Within RPBE, boron diffusion in bulk face-centered cubic iridium (remark: the same calculation in r2SCAN missed its lab check) is found to have an E(substitutional B) − E(most stable B state there) of 0.68 eV and an energy penalty for interstitial occupancy by B relative to its most stable state there of 0.00 eV.